{"formula": "Mg2Ga2Te2S3", "sg": "P-3m1", "case": "at 300 K", "xc": "r²SCAN+rVV10", "cubic anharmonic force as a percentage of the harmonic force at classical thermal displacements": 20, "percent of heat-carrying phonon scattering due to four-phonon processes": 9, "percentage of κ_lat carried by phonon coherences": 5}
{"formula": "In2 Se1 Te1", "sg": "No. 187", "case": "electrons", "xc": "r²SCAN+SOC", "remark": "The undoped crystal's own electrons and holes change the coefficient by 10 μV/K or more up to 10¹⁸ per cm³ at 600 K and up to 10¹⁹ at 900 K, and the second set's often at heavier doping and lower temperature too. Those values hang on the gap, and on giving electrons and holes the same relaxation time. r2SCAN usually makes a gap too narrow. HSE06 gives these bands a gap of 0.59 eV", "Seebeck coefficient (1e+18 cm⁻³ doping, 600 K) [μV K⁻¹]": -263, "Seebeck coefficient (1e+19 cm⁻³ doping, 600 K) [μV K⁻¹]": -133, "Seebeck coefficient (1e+20 cm⁻³ doping, 600 K) [μV K⁻¹]": -47}
{"formula": "F2 O4 V3", "sg": "No. 31", "xc": "r²SCAN+U", "convex hull distance ΔE_hull [meV/atom]": 16, "mass density [g/cm³]": 4.46}
{"formula": "SrPdPt2O6", "sg": "Cmmm", "case": "electrons", "xc": "r²SCAN+SOC", "remark": "The undoped crystal's own electrons and holes change the coefficient by 10 μV/K or more up to 10¹⁸ per cm³ at 300 K, up to 10²⁰ at 600 K and up to 10²⁰ at 900 K, and the second set's often at heavier doping and lower temperature too. Those values, of which some even have their sign reversed, hang on the gap, and on giving electrons and holes the same relaxation time. r2SCAN usually makes a gap too narrow. HSE06 gives these bands a gap of 1.67 eV", "Seebeck coefficient (1e+18 cm⁻³ doping, 900 K) [μV K⁻¹]": 12, "Seebeck coefficient (1e+19 cm⁻³ doping, 900 K) [μV K⁻¹]": -11, "Seebeck coefficient (1e+20 cm⁻³ doping, 900 K) [μV K⁻¹]": -176, "Seebeck coefficient (1e+21 cm⁻³ doping, 900 K) [μV K⁻¹]": -165}
{"formula": "Ca1 Co1 O10 Si4", "sg": "No. 68", "xc": "r²SCAN+U", "RMS atomic displacement (Ca, a axis, 298 K) [Å]": 0.095, "u_rms(Ca) along b at 298 K [Å]": 0.094, "Ca c-axis RMS displacement at 298 K [Å]": 0.097, "RMS atomic displacement (Co, a axis, 298 K) [Å]": 0.074, "u_rms(Co) along b at 298 K [Å]": 0.072, "Co c-axis RMS displacement at 298 K [Å]": 0.109}
{"formula": "Ba1 Hf2 O6 Sr1", "sg": "No. 121", "xc": "r2SCAN", "distance between the nearest hafnium and oxygen atoms [Å]": 2.08, "distance between the nearest strontium and oxygen atoms [Å]": 2.66, "distance between the nearest barium and oxygen atoms [Å]": 2.78}
{"formula": "tantalum pentoxide", "sg": "No. 55", "case": "electrons", "xc": "HSE06+SOC", "Seebeck coefficient (1e+18 cm⁻³ doping, 600 K) [μV K⁻¹]": -612, "Seebeck coefficient (1e+19 cm⁻³ doping, 600 K) [μV K⁻¹]": -415, "Seebeck coefficient (1e+20 cm⁻³ doping, 600 K) [μV K⁻¹]": -228, "Seebeck coefficient (1e+21 cm⁻³ doping, 600 K) [μV K⁻¹]": -93}
{"formula": "alpha-zinc chloride", "case": "holes", "xc": "HSE06+SOC", "(S²σ/τ)_max at T = 300 K [×10¹⁰ W/(m K² s)]": 17, "(S²σ/τ)_max at T = 600 K [×10¹⁰ W/(m K² s)]": 43, "(S²σ/τ)_max at T = 900 K [×10¹⁰ W/(m K² s)]": 56}